Simulation summary

compound; space group; method; bulk modulus B0 [GPa]; measured
wurtzite HgTe; -; PET-OMat-S (machine-learned potential); 32; HgTe (zincblende, F-43m): bulk modulus 43 GPa
PtSi; F-43m, #216; DFT (PBE); 123; -